Simulation summary

Compound; Space group; Case; Method; Remark; Result
OH-terminated anatase TiO2(001) (4.7 terminal OH nm⁻²); -; N atom (bonded to N and C) of intact adsorbed benzotriazole, coverage 0.78 per nm²; r2SCAN ΔSCF on r2SCAN+rVV10 geometries; "its lab check passed, but had no case like this; the real surface's full reconstruction is left out"; N 1s BE (vs. E_vac of the adsorbate-free surface, one-point calibration to experiment) 405.30 eV
a-InGaZnO (In:Ga:Zn = 10:1:1); -; "In atom (bonded to 6 O; 2.80 Å from the defect) at an O vacancy with one H 3.1 Å away (charge -1; as H on metal; the missing O was bonded to 4 In; the metals nearest to the vacant site are In at 1.7 Å, In at 1.9 Å, In at 2.2 Å, In at 3.1 Å and In at 3.7 Å)"; HSE06 on r2SCAN geometries; "such values missed their lab check, which had only other elements; a learned potential made the glass; it may ionize in a larger cell; metals trap two of the electrons, and in HSE06 such forms are almost never as stable as charge +1"; ¹¹⁵In NMR quadrupolar coupling parameter C_Q 339 MHz
zinc-blende InP; F-43m; interstitial Pt, neutral, 1e20 defects/cm³; PBEsol (partly with r2SCAN force constants) + T-matrix and Boltzmann transport; "the same calculation in r2SCAN missed its lab check; from a small supercell, whose images affect the defect strongly; rough, as an atom is too loosely held to be harmonic"; "k_L (T = 300 K, boundary scattering length 20 nm) 2.87 W m-1 K-1; k_L (T = 300 K, boundary scattering length 100 nm) 4.87 W m-1 K-1; k_L (T = 300 K, boundary scattering length 1000 nm) 6.82 W m-1 K-1"
cyclo[C(CH)CHCHCHCH]* → cyclo[C(C)CHCHCHCH]* + H* over Si-terminated HfSi(210) in the b < c < a axis setting; -; -; harmonic transition-state theory on r2SCAN+rVV10//rev-vdW-DF2; the same calculation in rev-vdW-DF2 missed its lab check on barriers; "log10(k_f/s⁻¹) at 200 °C 5.0; log10(k_f/s⁻¹) at 300 °C 6.4; log10(k_f/s⁻¹) at 400 °C 7.4; lg(k_rev/s⁻¹) at 300 °C, site-normalised, unit coverages 7.9"
α-quartz SiO2; P3221; Zr on Si's site next to interstitial O, charge -1, spin 1/2, about C1 symmetry, nucleus: O with 1 Si at 1.79 Å, 1 O at 2.04 Å and 1 Zr at 2.06 Å, part of the defect and with the most spin; hybrid DFT (HSE06); -; site-projected net spin of p character (PAW sphere) 0.506 electrons
SiO2 on Si0.75Ge0.25(110) coherently strained to Si; -; Si dangling bond (backed by three Si, a centre of the Pb family) with P in place of the Si near the interface, 1.0 Å into the Si0.75Ge0.25 from interface 1; HISS; "one site in one model; not checked against measurements"; passivation reaction energy (negative if exothermic) exchanging atoms with black P and Si (Fermi level at mid-gap of Si0.75Ge0.25) -1.59 eV
Bi at the coincidence boundary between Cu (111) and hexagonal wurtzite AlN (000-1) terminated by N; -; one solute atom per 0.72 nm², matched at 13:9 surface cells, rotated by 13.9°, AlN strained by -2.2% and -2.2%; DFT (r2SCAN); "not checked against measurements; an idealized interface, with no sites tried inside the AlN; the cell's two interfaces act on each other across the thin layer; may depend strongly on the coverage; the fracture surfaces are metastable; the conductor would break within itself first"; E_seg^FS, solute from a bulk substitutional site in Cu to the Cu fracture surface (negative = binding) -3.55 eV
zincblende GaAs; -; Sn incorporated on the Ga sublattice adjacent to a Ga-site vacancy, charge 0, spin 1, about Cs symmetry, nucleus: Ga with 4 As at 2.44 to 2.47 Å, 4.58 Å from the atom with the most spin, mean of 2 alike; DD-PBE0 on HSE06 geometries; probably depends on the cell's size; spin-up minus spin-down electron count in the atom's Voronoi cell 0.009 electrons
the reaction Ti(Cp)* + H* → Ti* + CpH* on Si/Ti-terminated C54-TiSi2(131) (axes a < b < c); -; -; harmonic transition-state theory on optB88-vdW//rev-vdW-DF2; "the same calculation in rev-vdW-DF2 missed its lab check on barriers; only an estimate, as no saddle converged"; "lg(k_f/s⁻¹) at 200 °C, site-normalised, unit coverages -13.8; lg(k_f/s⁻¹) at 300 °C, site-normalised, unit coverages -9.0; lg(k_f/s⁻¹) at 400 °C, site-normalised, unit coverages -5.7; lg(k_rev/s⁻¹) at 300 °C, site-normalised, unit coverages 5.9"
amorphous ternary oxide containing indium and zinc in a mole ratio of 1 to 2; -; "O atom (bonded to 1 In and 3 Zn; 2.11 Å from the defect) at an O vacancy (charge +2; the missing O was bonded to 4 Zn; nearest metals Zn at 2.0 Å, Zn at 2.1 Å, Zn at 2.3 Å, Zn at 2.5 Å and Zn at 3.5 Å)"; HSE06 on r2SCAN geometries; "such values missed their lab check; a learned potential made the glass; includes a lasting rearrangement of the glass"; oxygen-17 quadrupolar coupling C_Q 2.55 MHz
gaseous CuF; -; name: copper monofluoride; binary-encounter-Bethe (BEB) theory on G0W0 levels//ωB97X-D3(BJ); not checked against measurements; "total electron impact ionisation cross-section at 100 eV 5.41 Å²; total electron impact ionisation cross-section at 200 eV 5.26 Å²; total electron impact ionisation cross-section at 500 eV 3.83 Å²; total electron impact ionisation cross-section at 1000 eV 2.57 Å²"
perovskite-phase CaTiO3 with Na occupying 2 of the Ca sites and Nb occupying 2 of the Ti sites in 8 formula units; -; one quasi-random cell, stress-free, space group P1; DFT (PBEsol); not checked against measurements; "wavenumber of the lowest-lying optic mode at the Brillouin-zone centre (40-atom cell, no LO–TO splitting) 74 cm⁻¹; highest Γ-point optical phonon frequency (40-atom cell, without LO-TO splitting) 843 cm⁻¹"
amorphous In-Ga-Zn oxide (In:Ga:Zn = 3:2:1); -; "Ga atom (bonded to 5 O; 2.38 Å from the defect) at interstitial H (charge -1; as a hydroxyl; nearest metals Ga at 2.4 Å, Ga at 2.5 Å, In at 2.6 Å, In at 2.9 Å and Ga at 3.3 Å)"; DFT (r2SCAN); "not checked against measurements; a learned potential made the glass; metals trap two of the electrons, and in HSE06 such forms are almost never as stable as charge +1; without the cell's charged background, about 0.2 eV higher per unit of positive charge; with the core hole its sign may differ"; "Ga 1s binding energy shift in the initial-state approximation, relative to the Ga mean in the pristine film -0.32 eV; initial-state contribution to the Ga 1s binding energy shift, referenced to the same atom with no defect present 0.12 eV"
rutile SnO2; -; Co incorporated on the Sn sublattice, charge -1, spin 2, about D2h symmetry; hybrid DFT (HSE06); -; "combined contribution of all cobalt atoms to the net spin magnetisation 3.25 electrons; combined contribution of all oxygen atoms to the net spin magnetisation 0.74 electrons; combined contribution of all tin atoms to the net spin magnetisation 0.01 electrons"
GaAl3P4; P-43m; interstitial Cr, an ordered alloy, with the pure elements as reservoirs; rev-vdW-DF2 with HSE06 band edges; "a lower state may be missing; not checked against measurements"; "defect formation energy with E_F halfway between the VBM and CBM 1.96 eV; defect charge state q (E_F at midgap) 1 e"
α-Al2O3; -; Y incorporated on the Al sublattice adjacent to Y incorporated on the Al sublattice, charge +1, spin 1/2, about C1 symmetry, nucleus: Al with 6 O at 1.85 to 1.97 Å, 1.88 Å from the atom with the most spin; PBEsol on HSE06 geometries; -; "²⁷Al quadrupolar coupling constant 1.80 MHz; spin-up minus spin-down electron count in the atom's Voronoi cell -0.004 electrons"
gaseous phosphorus pentafluoride (PF5); -; "F atom (bonded to P; F-P 1.58 Å; one of 2 alike), isolated molecule"; all-electron r2SCAN ΔSCF on r2SCAN+rVV10 geometries; -; F 1s binding energy shift relative to F bonded to H in gas-phase HF -0.19 eV
H-passivated Ge(110) slab, one H per top Ge atom, with 4.4 HCl per square nanometre adsorbed on it; -; removal of one surface atom as GeCl4(g), 1.36 nm² cell; rev-vdW-DF2//r2SCAN+rVV10; "not checked against measurements; a rebuilt layer, which a real surface needn't reach; an upper bound"; ΔE_rem (minimum over sites found, any ligands supplied by the surface) 1.80 eV
Cu; Fm-3m; cleavage through a sheet of S on Cu sites in the (111) plane, 18.09 S per nm² or 1 per primitive cell of the plane, neutral cell, cut between atomic planes 2.06 Å apart; DFT (r2SCAN); -; "rigid decohesion energy at an opening of 2.2 Å 1.110 J/m^2; unrelaxed cleavage energy at full separation 1.199 J/m^2"
monoclinic HfO2; P2_1/c, No. 14; N incorporated on the O sublattice adjacent to the Cu interstitial, charge +1, spin 1/2, on the O site with 3 Hf at a mean 2.08 Å, about C1 symmetry, nucleus: Hf with 6 O at 2.03 to 2.31 Å and 1 N at 2.09 Å, 3.19 Å from the atom with the most spin; DD-PBE0 on HSE06 geometries; -; spin-up minus spin-down electron count in the atom's Voronoi cell 0.005 electrons
Hf on Si's site near the interface of monoclinic HfO2(001) on amorphous SiO2; -; 0.9 Å into the amorphous SiO2 from interface 2, at a site bonded to 4 O; hybrid DFT (HSE06); "one site in one model; this method missed its lab check"; A_iso(177Hf) of the atom with the highest spin population, q = -1 359.6 MHz
porous methylated silica glass (SiCOH) containing two CH3 groups per three Si (modeled by Si27C18O45H54); -; reaction Si-O + H2S → Si-SH + H-O of one molecule with one Si-O bond, mean over 3 typical bonds; r2SCAN+rVV10; "this method missed its lab check on reaction energies; the glass is a bond-switching model"; reaction energy relative to the gas-phase molecule and the pristine glass (negative = exothermic) 0.82 eV
amorphous ternary oxide containing indium and gallium in a mole ratio of 2 to 1; -; "Ga atom (bonded to 4 O; 3.93 Å from the defect) at an O vacancy (charge +2; the missing O was bonded to 3 In and 1 Ga; nearest metals Ga at 1.8 Å, In at 2.1 Å, In at 2.1 Å, In at 2.6 Å and Ga at 3.8 Å)"; DFT (r2SCAN); "not checked against measurements; a learned potential made the glass; includes a lasting rearrangement of the glass; without the cell's charged background, about 0.2 eV higher per unit of positive charge; with the core hole its sign may differ"; "Ga 1s binding energy shift in the initial-state approximation, relative to the Ga mean in the pristine film 0.34 eV; initial-state contribution to the Ga 1s binding energy shift, referenced to the same atom with no defect present -0.09 eV"
initially bare Mo(211), after adsorbing 4.1 Br per nm²; -; 0.97 nm² cell; r2SCAN+rVV10; "r2SCAN+rVV10's magnetism here may be an artefact; this method missed its lab check on level shifts"; "work function Φ 4.71 eV; change in work function from the unmodified surface 0.51 eV"
the aqueous cleavage of the Si-O bond of Si(OH)2F-OH by HO2⁻ (keeping its O-O bond); -; 3 further explicit waters, etchant at 1 mol/L, associative path; r2SCAN-D4/SMD//B3LYP-D4; this method missed its lab check; "ΔG(separated reactants → reactant complex) at 25 °C -24.9 kJ mol⁻¹; Gibbs free energy of the first transition state (Si-O bond formation) relative to the separated reactants at 25 °C 3.1 kJ mol⁻¹; ΔG(INT) vs. separated reactants (adduct, 25 °C) -21.7 kJ mol⁻¹; free-energy change from the separated reactants to the second transition state (Si–O bond scission accompanied by hydrogen transfer) at 25 °C 29.7 kJ mol⁻¹; free energy of the product complex with respect to the isolated reactants at 25 °C -9.0 kJ mol⁻¹"
free-standing (-111) slab of monoclinic (P21/c) Hf0.5Zr0.5O2 with 3 cation layers; -; Hf and Zr in alternate planes, with 4 × (O replaced by 2 F) on each face per 44 Å² cell; r2SCAN+rVV10; not checked against measurements; "mean cation q_Bader (cation layer 1 from the higher-E_vac face) 2.74 e; mean cation q_Bader (cation layer 2 from the higher-E_vac face) 2.68 e; mean cation q_Bader (cation layer 3 from the higher-E_vac face) 2.73 e"
the reaction SiH4* → SiH3* + H* on Ru/Si-terminated CsCl-type RuSi(110) precovered with 13.4 O per nm²; -; 0.97 nm² cell; harmonic transition-state theory on rev-vdW-DF2; "this method missed its lab check on clean surfaces' barriers; the surface itself rearranges; the layer rearranges into a lower form than its reference; it may split as it lands; the layer has a lower arrangement that the search missed; counts from the reactant's rearranged layer; the top may be too high, as its layer is in a higher form than the reactant's; may include a further rebuilding of the surface; DFT didn't follow the whole path; an earlier saddle may be higher"; "log10(k_f/s⁻¹) at 200 °C 5.0; log10(k_f/s⁻¹) at 300 °C 6.0; log10(k_f/s⁻¹) at 400 °C 6.6"
diamond cubic Si; Fd-3m, No. 227; substitutional Ge dopant adjacent to a substitutional S dopant, charge +1, spin 1/2, about C3v symmetry, nucleus: S with 3 Si at 2.34 Å, part of the defect, 2.87 Å from the atom with the most spin; hybrid DFT (HSE06); the isotropic part lacks core polarization; "³³S A-tensor eigenvalue with the smallest absolute value 193 MHz; ³³S HFC tensor principal component (intermediate in magnitude) 193 MHz; ³³S HFC tensor principal component (largest in magnitude) 194 MHz"
gaseous GaMe2(OtBu); -; name: (tert-butoxo)dimethylgallium; binary-encounter-Bethe (BEB) theory on G0W0 levels//ωB97X-D3(BJ); not checked against measurements; "total electron impact ionisation cross-section at 10 eV 0.0590 Å²; total electron impact ionisation cross-section at 12 eV 0.644 Å²; total electron impact ionisation cross-section at 15 eV 2.76 Å²; total electron impact ionisation cross-section at 20 eV 8.02 Å²; total electron impact ionisation cross-section at 30 eV 15.5 Å²; total electron impact ionisation cross-section at 50 eV 21.6 Å²"
amorphous In-Ga-Zn oxide (In:Ga:Zn = 2:3:1); -; "O atom (bonded to 3 In and 1 Ga; 2.51 Å from the defect) at an O vacancy holding two H (charge +2; as one H on metal and a hydroxyl; the missing O was bonded to 1 In and 2 Ga; nearest metals Ga at 1.9 Å, In at 2.1 Å, Ga at 2.5 Å, In at 3.1 Å and Ga at 3.5 Å)"; LAK on r2SCAN geometries; "such values missed their lab check; a learned potential made the glass"; oxygen-17 quadrupolar coupling C_Q -1.49 MHz
surface reaction cyclo[C(CH2CH3)(SiI3)CHCHCHCH]* -> cyclo[C(CH2CH3)(SiI2)CHCHCHCH]* + I* on mixed Ni–Si-terminated NiSi(010) (cell setting with b < a < c); -; -; r2SCAN+rVV10//rev-vdW-DF2; "the same calculation in rev-vdW-DF2 missed its lab check; the surface itself rearranges; further bonds break past the saddle"; "energy barrier for the surface reaction from the adsorbed initial state 0.73 eV; apparent activation barrier, referenced to the gas-phase reactant -1.80 eV"
Rh; Fm-3m, No. 225; adsorbed H* on the (111) facet, unreconstructed, with the B step (close-packed, with a triangular microfacet), on the vicinal (332) surface with terraces 12.3 Å wide, one H per 8.0 Å of step, with H in the terrace's middle, in an fcc hollow, bonded to 3 Rh of the terrace; DFT (PBEsol); -; "perpendicular distance d_⊥ above the bulk-terminated terrace 0.93 Å; closest H-Rh contact 1.84 Å"